Calculated properties

According to r²SCAN+rVV10//rev-vdW-DF2, the reaction Ni(dmap)2* → Ni(CH3N(CH3)CHCH(CH3)O)(dmap)* + H* on Ni/Si-terminated NiSi(111) (dmap: 1-dimethylamino-2-propoxide) (remark: the same calculation in rev-vdW-DF2 missed its lab check; the barrier may be far too high, as the path may not begin at the reactant's lowest pose) has a transition-state energy relative to the gas-phase reactant of -2.83 eV.

According to DFT-r2SCAN, (0001) cleavage with Co replacing Ru atoms at the fracture plane in Ru (space group #194) (Co coverage 3.95 atoms nm⁻² or 1 per 4 primitive 1×1 cells, no net cell charge, cleavage through a 2.13 Å interlayer gap, Co on the relaxed free surface after separation) has a WF (of the face with Co) of 4.85 eV.

At the DFT-r2SCAN level, interstitial Ag in amorphous AlN (charge state q = +1, electron chemical potential at midgap, average over the cells' most stable sites) (remark: not checked against measurements; a learned potential made the glass; the glass settled further in some cells) shows a formation energy in the Ag-rich limit (bulk Ag reference) of 2.01 eV and a solution energy relative to a free silver atom of -0.86 eV.

At the r²SCAN ΔSCF level, an O atom (neighbours Ga at 1.82 Å (which has 4 O), Ga at 1.86 Å (4 O), Zn at 2.05 Å (4 O); 2.8 Å from the defect) at an O vacancy with one H 3.3 Å away (charge -1; as H on metal; the missing O was bonded to 2 Ga and 1 Zn; the metals nearest to the vacant site are In at 1.5 Å, Ga at 1.8 Å, Zn at 2.1 Å, In at 3.2 Å and Ga at 3.3 Å) in amorphous In-Ga-Zn-O (In:Ga:Zn = 1:2:1) (remark: not checked against measurements; a learned potential made the glass; metals trap two of the electrons, and in HSE06 such forms are almost never as stable as charge +1; without the cell's charged background, about 0.2 eV higher per unit of positive charge) shows an O 1s chemical shift in binding energy, referenced to the average of all O sites in the defect-free film of -0.24 eV.

According to RPBE on rescaled rev-vdW-DF2 geometries, inward diffusion of N at the Si-terminated NbSi2(10-12) surface (1.0 N atoms/nm², from its most stable site on the surface to that up to 2.15 Å deep) (remark: not checked against measurements) has a zero-point-exclusive overall barrier height of 1.90 eV.

At the r²SCAN+rVV10 with HSE06 band edges level, Si on Cd's site in Mg3CdTe4 (space group P-43m) (an ordered alloy) (remark: spin-orbit coupling matters here, and is left out; the host's gap may be too narrow) shows a transition level ε(+2/+1) measured from the VBM of 1.12 eV, a transition level ε(+2/+1) measured down from the CBM of 1.63 eV, a transition level ε(+1/0) measured from the VBM of 1.48 eV and a donor ionization energy (+1/0) of 1.28 eV.

At the rev-vdW-DF2 level, the band of the skeletal bend at CH bonded to two C and Co (mixed with the bend of CH bonded to two C and Co; the higher in wavenumber of 2 such; one mode per cell) at the reacting site after the step CoCp(CO)2 → Co(C5H5)(CO)* + CO* on bare Ir(111) (1.0 nm² cell) (remark: not checked against measurements; the product may have lower forms) shows an infrared intensity per cell for polarization perpendicular to the surface of 0.1 km/mol.

At the ωB97M-V//ωB97X-D3(BJ) level, the encounter complex of Ru(PF3)4 and CH4 en route to the oxidative-addition product RuH(CH3)(PF3)4 in the gas phase (singlet state) (remark: not checked against measurements) shows a 298 K enthalpy referenced to the isolated reactants of -33.1 kJ mol⁻¹.

According to rev-vdW-DF2, the N adatom on Cp-covered Mo(110) (2.3 Cp nm⁻²) (1.75 nm² of surface per periodic cell) (remark: this method missed its lab check on clean surfaces) has a formation energy (reference species: NH3(g), H2(g)) of -1.09 eV.

According to B2GP-PLYP-D3(BJ)//ωB97X-D3(BJ), the gas-phase dissociation Zr(OMe)4(NHMe2) → Zr(OMe)4 + HNMe2 (remark: not checked against measurements) has a BDE at 0 K of 0.74 eV.

According to DFT-r2SCAN, Mg diffusion along the Σ3(111)[1-10] symmetric tilt GB in fcc Al (remark: this method missed its lab check) has a diffusion activation energy along [1-10], including any defect formation of 1.39 eV, a diffusion activation energy along [11-2], including any defect formation of 1.39 eV, an activation energy difference relative to bulk diffusion, along the easiest direction of -0.06 eV and a Q_gb,min − Q_bulk + E_seg of -0.09 eV.

According to DFT-r2SCAN, Si3Ge:B (P-4m2, [B] = 1.9×10²⁰ cm⁻³, 0.521% of Si sites) (ordered alloy, periodic neutral dopants, site beside 4 Si, r2SCAN lattice of the undoped material, site symmetry -42m, SOC not included) (remark: not checked against measurements; another form is close in energy, and other methods may prefer it) has an impurity scattering potential for holes (rms matrix element times cell volume) at q = 0.40 Å⁻¹ and 0.08 eV from the valence band edge of 90 eV Å³.

According to PBE0-D3(BJ) on a saddle from the learned potential OrbMol-v2, the gas-phase ligand exchange WO(CH3)Cl3 + Al(CH3)3 → WO(CH3)2Cl2 + Al(CH3)2Cl (remark: not checked against measurements; DFT didn't confirm this saddle) has a zero-point-exclusive TS energy relative to the reactants at infinite separation (S = 0 path, elementary step 1 of 2) of -34.9 kJ mol⁻¹.

At the DFT-HSE06 level, a substitutional N impurity at the O site (N_O) in orthorhombic Ta2Bi2SrO9 (space group #36) (Wyckoff 8b site, 1-fold coordinated by Ta, mean neighbour distance 1.89 Å) shows a nearest-neighbour N–O distance, charge state +5 of 1.21 Å, a nitrogen displacement from the lattice site in the +5 charge state of 0.42 Å, a nearest-neighbour N–Ta distance, charge state -1 of 1.88 Å and a nitrogen displacement from the lattice site in the -1 charge state of 0.09 Å.

At the LAK on r²SCAN geometries level, an O atom (bonded to 3 In and 1 Zn at 2.06 to 2.36 Å) in amorphous In-Ga-Zn-O (In:Ga:Zn = 5:1:6) (pristine, quenched model 6) (remark: such values missed their lab check; a learned potential made the glass) shows a ¹⁷O NMR quadrupolar coupling parameter C_Q of 3.47 MHz.

At the DFT-HSE06 level, a defect pair of a substitutional Cl impurity at the O site and H at an interstitial site (Cl_O–H_i) in monoclinic ZrO2 (charge -1, spin 1/2, on the O site with 3 Zr at a mean 2.09 Å, about C1 symmetry, nucleus: Zr with 6 O at 2.04 to 2.38 Å, 1 H at 2.11 Å and 1 Cl at 2.73 Å, 3.56 Å from the atom with the most spin) (remark: hardly checked against measurements for such a metal; much of the isotropic part may be the PAW potential's error; the isotropic part is numerically unsure by about 3 MHz; the orbital term is left out, and may be large; the isotropic part lacks core polarization) shows a ⁹¹Zr principal hyperfine coupling constant of smallest magnitude of 3.30 MHz, a ⁹¹Zr principal hyperfine coupling constant of intermediate magnitude of 4.45 MHz and a ⁹¹Zr hyperfine interaction tensor eigenvalue of greatest magnitude of 5.69 MHz.

At the DFT-r2SCAN level, Mo-Si divacancy in MoSi2 (space group I4/mmm) (remark: not checked against measurements; a lower path may exist; uses lower magnetic states in which it wasn't relaxed; an unusually large prefactor, for which the harmonic approximation is untested) shows an in-plane attempt frequency ν* (Vineyard), basal plane of 1700 THz.

According to PBEsol ΔSCF on r²SCAN+rVV10 geometries, an F atom (in F3S, which has no bond to the surface; bonded to S; one of 3 alike) of reacted SF4 (split into F3S (with no bond to the surface) and F (on Hf)) on fluorinated monoclinic HfO2(-111) surface (18.3 F/nm²) (θ = 0.76 nm⁻²) (remark: not checked against measurements; the surface is metastable, as it has a lower form; other products may be lower) has a F 1s core-electron binding-energy shift relative to molecular SF4 in the gas phase, F bound to S, mean over 4 atoms of 1.80 eV.

At the DD-PBE0 on HSE06 geometries level, a defect pair of a substitutional C impurity at the Al site and a substitutional C impurity at the O site (C_Al–C_O) in α-Al2O3 (space group #167) (charge 0, spin 1/2, about C1 symmetry, nucleus: Al with 5 O at 1.83 to 1.98 Å and 1 C at 2.23 Å, 2.23 Å from the atom with the most spin) (remark: the isotropic part lacks core polarization) shows a ²⁷Al isotropic hyperfine coupling constant of 20.2 MHz and a ²⁷Al dipolar hyperfine coupling b (A_∥ = a_iso + 2b) of 4.82 MHz.

At the DFT-HSE06 level, a defect pair of a substitutional P impurity at the Si site and a substitutional P impurity at the Si site (P_Si–P_Si) in sinoite (Si2N2O) (charge +1, spin 1/2, about C1 symmetry, nucleus: O with 1 P at 1.50 Å, 2.22 Å from the atom with the most spin) (remark: this charge is never the stable one) shows a p-projected spin magnetization within the atom's PAW sphere of 0.121 electrons.

At the r²SCAN+rVV10 level, Ta(NtBu)(NEt2)3 adsorbed on hydroxylated rutile SnO2(110), with 4.7 terminal OH and 4.7 bridging OH per nm² (adsorbed without dissociation, 0.58/nm²) (remark: the gap nearly closes, so it's sensitive to the cell and method; at best metastable, as a reacted form is lower in r2SCAN+rVV10) shows a Q_Bader(adsorbate), net of 0.09 e and an adsorption-induced vacuum level shift of -0.17 eV.

At the DFT (LDA) level, a 4-layer stack of WSi2N4 in AbBcBbA CaAbAaC AbBcBbA BcCaCcB stacking (stacking notation starts at the bottom, capitals mark anions) (remark: not checked against measurements) shows an interlayer gap d between layers 1 and 2 from the bottom, measured between facing atomic planes of 2.999 Å, an interlayer gap d between layers 2 and 3 from the bottom, measured between facing atomic planes of 2.997 Å and an interlayer gap d between layers 3 and 4 from the bottom, measured between facing atomic planes of 3.000 Å.

At the r²SCAN+rVV10 level, a reconstructed α-cristobalite SiO2(101) with NH2, after adsorbing 3.7 HF per nm² (simulation cell with a 1.63 nm² cross-section parallel to the surface) (remark: the surface is metastable, as it has a lower form) shows a valence band edge of the top half of the slab, referenced to the vacuum level of -5.75 eV and a LUMO level of the upper half of the slab relative to vacuum of -0.62 eV.

According to r²SCAN with semicore states, an O atom (bonded to 3 In and 1 Zn at 1.97 to 2.29 Å) in amorphous In-Zn oxide (In:Zn = 5:1) (defect-free, quenched sample 5) (remark: such values missed their lab check; a learned potential made the glass) has a ¹⁷O NMR quadrupolar coupling parameter C_Q of 0.93 MHz.

At the LAK on r²SCAN geometries level, a Ga atom (bonded to 4 O at 1.84 to 1.92 Å) in amorphous In-Ga mixed oxide with a molar In-to-Ga ratio of 1:2 (pristine, quenched model 3) (remark: such values missed their lab check; a learned potential made the glass) shows a ⁷¹Ga quadrupolar coupling constant C_Q of -14.8 MHz.

According to DD-PBE0 on HSE06 geometries, a defect pair of a substitutional As impurity at the Ge site and H at an interstitial site (As_Ge–H_i) in tetragonal GeO2 (charge +1, spin 1/2, about C1 symmetry, nucleus: O with 2 Ge at 1.87 to 1.92 Å and 1 As at 1.95 Å, 1.95 Å from the atom with the most spin) (remark: this charge is never the stable one) has an isotropic hyperfine interaction with the oxygen-17 nucleus of -113 MHz, an axial component of the ¹⁷O hyperfine tensor, (A∥ − A_iso)/2 of -20.3 MHz, a ¹⁷O quadrupole coupling constant of 8.67 MHz and a spin density integrated over the atom's Voronoi cell of 0.122 electrons.

According to HSE06 on r²SCAN+rVV10 geometries, wurtzite AlN doped with 8.33% Y on the cation sites (film orientation (0001), +2% biaxial strain, single quasi-random Al44Y4N48 supercell, lowest unconstrained path located for switching 48 formula units) (remark: not checked against measurements) has a ferroelectric switching energy barrier of 62.3 meV per formula unit.

At the rev-vdW-DF2 level, SiH3SiH2 on the Si-terminated tetragonal WSi2(112) surface at an initial O coverage of 12.9 atoms/nm² (1.24 nm² of surface per periodic cell) (remark: the surface itself rearranges; may include a further rebuilding of the surface) shows an adsorbate net charge from Bader charge analysis of -0.01 e, an adsorption-induced work function shift Δφ of -0.32 eV and a highest harmonic vibrational frequency of the adsorbate of 2189 1/cm.

According to DFT-r2SCAN, an H atom (of a hydroxyl; nearest O at 0.976 and 1.94 Å; its O has Ga at 1.88 Å (which has 4 O), Ga at 1.94 Å (5 O)) at interstitial H (charge +1; as a hydroxyl; nearest metals Ga at 2.5 Å, Ga at 2.5 Å, Ga at 2.8 Å, Ga at 2.9 Å and Ga at 3.2 Å) in amorphous Ga2O3 (remark: such values missed their lab check, which had only other elements; a learned potential made the glass; includes a lasting rearrangement of the glass) has a C_Q(²H) of 0.261 MHz and a quadrupole asymmetry parameter η of 0.04.

According to rev-vdW-DF2 on r²SCAN+rVV10 geometries, isolated Re atom on substrate-free single-layer h-BN with a 21.8° misorientation tilt boundary of pentagons and heptagons having homonuclear N-N bonds (remark: the same calculation in r2SCAN+rVV10 missed its lab check) has an adsorption energy at the most stable site, relative to the isolated atom (positive = bound) of 2.41 eV and an energy relative to an adatom on the pristine sheet at its deepest site of -2.22 eV.

According to DD-r²SCAN, a vacancy of Ga in zinc-blende GaP (space group F-43m) (net spin 2 μB at charge -1 and 1 μB at charge -2) (remark: such values missed their lab check) has a PL band width W(0 K) for hole capture by the -2 state of 0.12 eV.

At the DFT-r2SCAN level, a Ga atom (bonded to 4 O; 2.71 Å from the defect) at an O vacancy (charge +2; the missing O was bonded to 1 In and 2 Zn; nearest metals Zn at 2.0 Å, In at 2.2 Å, Zn at 2.4 Å, Ga at 2.7 Å and Ga at 2.7 Å) in amorphous InGaZnO4 (remark: not checked against measurements; a learned potential made the glass; without the cell's charged background, about 0.2 eV higher per unit of positive charge; with the core hole its sign may differ) shows an initial-state Ga 1s core-level shift (CLS) from the mean Ga binding energy in the defect-free film of 0.30 eV and an initial-state Ga 1s core-level shift (CLS) from the same atom's binding energy in the pristine structure of 0.17 eV.